Simulation summary

hydroxyl-covered (0001) face of alpha-Al$_{2}$O$_{3}$ bearing 15.3 bridged OH groups per square nanometre, I atom (bonded to Al; accepting 2 H bonds from O; one of 3 alike) of intact adsorbed AlI3, 0.73 nm⁻² coverage by HSE06 ΔSCF on r2SCAN+rVV10 geometries (remark: not checked against measurements) → I 3d5/2 core-level shift (CLS) from the line of I bound to Al in gas-phase AlI$_{3}$ -3.87 eV
Si0.5Ge0.5(100), with OH on each dimer's Si and H on its Ge, on alternate sides of the row, I atom (bonded to Si of the surface) of reacted SiH2I2 (split into H2ISi (on Ge) and I (on Si)), coverage 0.82 per nm² by HSE06 ΔSCF on r2SCAN+rVV10 geometries (remark: not checked against measurements; one random arrangement of the alloy; other products may be lower) → I 3d5/2 core-level shift (CLS) from the line of I bound to Si in gas-phase SiH$_{2}$I$_{2}$ -2.39 eV
NH$_{2}$/H-terminated Si(100)-(2×1) (one of each per dimer, all NH$_{2}$ on the same side of the dimer row), I atom (bonded to Si) of intact adsorbed SiH2I2, 0.85 nm⁻² coverage by HSE06 ΔSCF on r2SCAN+rVV10 geometries (remark: not checked against measurements; at best metastable, as a reacted form is lower) → I 3d5/2 core-level shift (CLS) from the line of I bound to Si in gas-phase SiH$_{2}$I$_{2}$ -2.41 eV
Ru(0001)-(1×1)-H with H in all fcc hollows, I atom (in a molecule with no bond to the surface; bonded to Hf; one of 4 alike) of intact adsorbed HfI4, 0.99 nm⁻² coverage by PBEsol ΔSCF on r2SCAN+rVV10 geometries (remark: not checked against measurements; a charge-transfer final state, so the main line may lie higher) → BE(I 3d5/2) + Φ(adsorbate-free surface) − BE(I 3d5/2, I bonded to Hf in HfI$_{4}$ gas) -1.21 eV
clean (100) surface of germanium with p(2×2) ordering of buckled dimers, I atom (bonded to Ge of the surface; one of 2 alike) of reacted SiI4 (split into I2Si (on Ge) and 2 × I (on Ge)), 0.78 nm⁻² coverage by PBEsol ΔSCF on r2SCAN+rVV10 geometries (remark: not checked against measurements; other products may be lower) → I 3d5/2 core-level shift (CLS) from the line of I bound to Si in gas-phase SiI$_{4}$ -2.63 eV
Si-terminated bare CoSi$_{2}$(111) surface (outermost trilayer Si-Co-Si), I atom (bonded to Ti, and to Si of the surface) of intact adsorbed TiI4, 0.91 nm⁻² coverage by RPBE ΔSCF on r2SCAN+rVV10 geometries (remark: not checked against measurements; partly dissociated, with a bond stretched by over 18%; at best metastable, as a reacted form is lower) → core-level I 3d5/2 binding-energy shift (relative to I bonded to Ti in gaseous titanium tetraiodide, after adding the adsorbate-free surface's work function) -1.57 eV